Computed values

Formula & Symmetry & Case & Method & Remark & Surface energy per unit area [J/m²] \\
\hline
Na2WS4 & Fd-3m & (100) surface, another cut & r2SCAN meta-GGA & may be polar & 0.46 \\
Mn₂Ir & Cmcm, no. 63 & (001) surface & r2SCAN meta-GGA & - & 2.21 \\
Mn₄WN₅ & I4̄, no. 82 & (121) surface & r2SCAN meta-GGA & - & 1.35 \\
AcBiOF4 & P3m1 & (01-11) surface & r2SCAN meta-GGA & - & 0.58 \\
BiMo2O7(O3) & P21/m & (100) surface & r2SCAN+rVV10 & - & 0.29 \\
BaCaSi & P6̄2m, no. 189 & (101̄0) surface & r2SCAN meta-GGA & - & 0.66 \\
Ta₄CrSi₃ & I4/mcm, no. 140 & (103) surface & r2SCAN meta-GGA & - & 2.85 \\
MgB₁₂H₉ & P3̄m1, no. 164 & (0001) surface & r2SCAN meta-GGA & - & 0.70 \\
Mn4Pt2Cu2N & P4/mmm & (001) surface & r2SCAN meta-GGA & - & 1.60 \\
Nb₃Zn & Pm3̄n, no. 223 & (210) surface & r2SCAN meta-GGA & - & 2.17 \\
Co₃NiAlSi₃ & P1, no. 1 & (21̄0) surface, spin polarization neglected & r2SCAN meta-GGA & - & 2.36 \\
YFeGeSi & Cmcm, no. 63 & (170) surface & r2SCAN meta-GGA & - & 1.13 \\